Computed values

[ωB97M-V//r2SCAN+rVV10] amorphous SiO2 with 4.1 OH/nm², reaction O-SiHCl2* + H2O → O-SiHCl(OH)* + HCl (co-reactant's ligand exchange; following O-H* + SiHCl3 → O-SiHCl2* + HCl; the grafted Si is bonded to one O of the surface), 1.45 nm² cell (remark: r2SCAN+rVV10 missed its lab check on barriers; one patch of a glass that a learned potential made): activation barrier, largest rise from a minimum to a saddle = 0.68 eV, transition-state energy relative to the separated reactants = 0.16 eV, backward barrier, largest climb from a minimum to a saddle = 0.72 eV